First-principles data

| Crystal | Theory | Remark | Result |
|---|---|---|---|
| glassy Si:H (20 at.% H, mass density 2.196 g cm⁻³) | r2SCAN+rVV10 | a learned potential made the glass | Young's modulus 96.060 GPa; mean bond length 2.342 Å; formation energy 0.232 eV/atom; pressure 1.971 GPa |
| glassy Si-La-O (cation ratio Si:La = 61:39) | r2SCAN+rVV10 | a learned potential made the glass | harmonic heat capacity (100 K) 0.205 J/(g K); harmonic heat capacity (150 K) 0.297 J/(g K); harmonic heat capacity (200 K) 0.369 J/(g K); harmonic heat capacity (250 K) 0.427 J/(g K); harmonic heat capacity (300 K) 0.473 J/(g K); harmonic heat capacity (400 K) 0.540 J/(g K) |